DFT results

formula; space group; system; theory; remark; result
Pt5RhY2; Pbam, orthorhombic; neutral vacancy on the platinum sublattice (site 2 of 3), 32-site supercell; r2SCAN+SOC; -; near-Fermi-level density of states (DOS, window half-width ≈ 0.4 eV) 0.737 states/eV per atom
Ca2Al2Se5; P-3m1; In substituting for Al, 1 in 8; r2SCAN+D3(BJ); -; substitution energy 0.61 eV
MgNi6Ti5; C2/m, monoclinic; neutral vacancy on the titanium sublattice (site 1 of 3), 24-site supercell; WC; -; near-Fermi-level density of states (DOS, window half-width ≈ 0.4 eV) 0.926 states/eV per atom
Ba5N6SrTa2; Amm2, orthorhombic; -; SG4; doubtful: it includes the strain energy of another functional's geometry; E_form -0.79 eV atom⁻¹
GeNi6Zn2 (10-10) surface; P-62m, hexagonal; 5.9 Å thick film; r2SCAN; -; near-Fermi-level density of states (DOS, window half-width ≈ 0.2 eV) 0.906 states/eV per atom
ordered Sn0.0625Ge0.875Si0.0625; R3m, rhombohedral; neutral interstitial copper, 48-site supercell; HSE06; -; calculated energy separation between the highest filled and lowest empty states 0.000 eV
Si7C; I-42m; neutral C interstitial, 32-atom cell, Si-rich; LDA; doubtful: it includes the strain energy of another functional's geometry; E_f 1.92 eV
CGe3Si2 (11-20) surface; P3m1, trigonal; 3.7 Å thick film; HSE06; -; EA 4.13 eV
BrK5O2Pd; P4/mmm, tetragonal; calcium-on-potassium substitution (10-fold site), 1 of 20 replaced; r2SCAN+rVV10; -; substitution energy -0.61 eV
AgAl; Fd-3m, cubic; indium-on-aluminum substitution, 1 of 16 replaced; r2SCAN; -; substitution energy 0.31 eV
CuTa (100) surface; P4/nmm, tetragonal; 11.1 Å thick film; r2SCAN; -; γ_surf 2.51 J m⁻²
Cu5RuTi6 (010) surface; Cmm2, orthorhombic; 19.6 Å thick film; HSE06; -; near-Fermi-level density of states (DOS, window half-width ≈ 0.2 eV) 0.544 states/eV per atom